At the PET-MAD-S 1.6 (machine-learned potential) level, trigonal C₂HfSi₂Sn (P3m1) shows a volume of 15.0 Å³/atom. At the SevenNet-0 (machine-learned potential) level, monoclinic AuCdP₃ (C2/m) (-3% isotropic strain within the (010) plane) shows a volume of 19.9 Å³/atom. According to DFT (PBEsol), rhombohedral BiNa₂NbO₆ (R-3) has a volume of 12.5 Å³/atom. At the DFT (PBEsol) level, orthorhombic B₆Fe₄La₃Ru₄ (Fmm2) shows a volume of 12.7 Å³/atom.